Simulation summary

We ran HSE06 hybrid DFT on the P(i) defect in GeSi3 (space group P-4m2) (ordered alloy) (remark: a lower state may be missing; this method missed its lab check) and found that its highest stable charge is 1 e and its lowest stable charge is -1 e.

When the In(Si) defect in β-SiC is calculated with HSE06 hybrid DFT (remark: a further charge may be stable; not checked against measurements), the highest stable charge is 0.00 e and the lowest stable charge is -1 e.

We ran r2SCAN+rVV10 with HSE06 band edges on the Cl(i) defect in zinc-blende GaSb (space group F-43m) (remark: a lower state may be missing) and found that its highest stable charge is 1 e and its lowest stable charge is -1 e.

We ran HSE06 hybrid DFT on the Mo(W) defect in WO3 (tungsten oxide) (space group P21/c) (remark: the carriers may be the host's own; a charge may not be stable; a further charge may be stable) and found that its highest stable charge is 2 e.

We ran r2SCAN with HSE06 band edges on the Al(Zr) defect in ZrO2 (zirconium oxide) (space group Pca21) (remark: a further charge may be stable; this method missed its lab check) and found that its highest stable charge is 1 e and its lowest stable charge is -1 e.

When the Si(O) defect in rutile GeO2 is calculated with r2SCAN with HSE06 band edges (remark: a further charge may be stable), the highest stable charge is 4 e and the lowest stable charge is 1 e.

When Cr on Ta's site in Ta3N5 (space group Cmcm) (on the 8f site with 6 N neighbours at a mean 2.09 Å) is calculated with DD-RSH-CAM (remark: this method missed its lab check), the highest stable charge is 1 e and the lowest stable charge is -2 e.

We ran r2SCAN with HSE06 band edges on the Gd(Nb) defect in B-Nb2O5 (space group C2/c) (remark: a further charge may be stable) and found that its highest stable charge is 0.00 e and its lowest stable charge is -2 e.

When the H(O) defect in ferroelectric LiTaO3 is calculated with HSE06 hybrid DFT (remark: a further charge may be stable; this method missed its lab check), the highest stable charge is 1 e and the lowest stable charge is 0.00 e.

When interstitial W in diamond cubic Si (space group Fd-3m) is calculated with DD-RSH-CAM (remark: a lower state may be missing; this method missed its lab check), the highest stable charge is 1 e and the lowest stable charge is 0.00 e.

We ran r2SCAN with HSE06 band edges on the Zr(Al) defect in B3 AlP (remark: a further charge may be stable; this method missed its lab check) and found that its highest stable charge is 1 e and its lowest stable charge is 0.00 e.

When the Ti(Ge) defect in cristobalite-like GeSe2 (space group I-42d) is calculated with r2SCAN+rVV10 with HSE06 band edges (remark: a further charge may be stable; this method missed its lab check), the highest stable charge is 0.00 e and the lowest stable charge is -2 e.

When the Cl(i) defect in monoclinic Ga2O3 is calculated with DD-RSH-CAM (remark: a lower state may be missing; this method missed its lab check), the highest stable charge is 1 e and the lowest stable charge is -1 e.

We ran r2SCAN+rVV10 with HSE06 band edges on Cd on In's site in zinc-blende InAs (space group F-43m) (remark: this method missed its lab check) and found that its highest stable charge is 0.00 e and its lowest stable charge is -1 e.

When the Cr(i) defect in tetragonal BaTiO3 is calculated with r2SCAN with HSE06 band edges (remark: the perfect host is probably unstable at 0 K; a lower state may be missing; a further charge may be stable), the highest stable charge is 6 e and the lowest stable charge is 1 e.

When the Pt(C) defect in C (space group Fd-3m) is calculated with r2SCAN with HSE06 band edges, the highest stable charge is 2 e and the lowest stable charge is -1 e.